Calculated properties

Crystal & Space group & Case & Theory & Result \\
\hline
LaYO3 (lanthanum yttrium oxide) & P3m1, no. 156 & [11-20] axis strained uniaxially by +1% & PET-OMAD-S+D3(BJ) (machine-learned potential) & strain energy per atom 0.486 meV/atom; uniaxial tensile stress (negative in compression) 1.184 GPa \\
CoAg2Cu & Ama2, no. 40 & [010] axis strained uniaxially by +1% & EAM (force field) & strain energy per atom 0.476 meV/atom; uniaxial tensile stress (negative in compression) 1.039 GPa \\
B1 zinc(II) oxide & - & (001) in-plane biaxial strain of +1%, no out-of-plane cell relaxation & LDA & strain energy per atom 2.514 meV/atom; average in-plane stress (tensile positive) 4.228 GPa \\
RuOS & Pmn21, no. 31 & +1.6% equibiaxial strain in (001) & PBE & strain energy per atom 6.636 meV/atom; average in-plane stress (tensile positive) 5.332 GPa \\